Task: estimate the HISS result for an O vacancy near the interface of nitrided SiO2 on Si(001) (1.1 Å into the amorphous SiO2 from interface 1, at a site bonded to 2 Si) (remark: one site in one model; shallow levels aren't counted).
Answer: stable charge across the gap of Si 0.00 e

Q: What does r2SCAN meta-GGA give for an O vacancy near the interface of HfO2/SiO2 on Si(001) (model 2) (1.0 Å into the amorphous SiO2 from interface 3, the second interface of SiO2 with HfO2, at a site bonded to 2 Si) (remark: one site in one model; shallow levels aren't counted)?
A: The stable charge across the gap of Si is 0.00 e.

Task: estimate the HISS result for a V_Si-4H complex near the Si₂N₂O/Si(001) interface (3.5 Å into the Si from interface 1) (remark: one site in one model; shallow levels aren't counted).
Answer: stable charge across the gap of Si 0.00 e

Task: estimate the r2SCAN meta-GGA result for substitutional B on the Si site with added H near the Si₄O₅N₂/Si(001) interface (1.1 Å into the Si from interface 1) (remark: one site in one model; shallow levels aren't counted).
Answer: stable charge across the gap of Si 0.00 e

Task: estimate the HSE06 hybrid DFT result for O interstitial near the Al₂O₃–Si(001) interface (1.9 Å into the Si from interface 2, the lower (001) face of Si against Al2O3, bonded to 2 Si at charge 0, bonded to 2 Si at charge -2) (remark: one site in one model; shallow levels aren't counted).
Answer: stable charge across the gap of Si 0.00 e

Task: estimate the TASK result for H interstitial near the Si₃N₄–Si(111) interface (2.4 Å into the Si from interface 1, bonded to 1 Si at charge +1, bonded to 1 Si at charge -1) (remark: one site in one model; shallow levels aren't counted).
Answer: stable charge across the gap of Si 1 e

Task: estimate the HSE06 hybrid DFT result for Zr on Si's site near the interface of Hf0.5Zr0.5O2/SiO2 on Si(001) (0.6 Å into the amorphous Hf0.5Zr0.5O2 from interface 3, the second interface of SiO2 with Hf0.5Zr0.5O2, at a site bonded to 4 O) (remark: one site in one model; shallow levels aren't counted).
Answer: stable charge across the gap of Si 0.00 e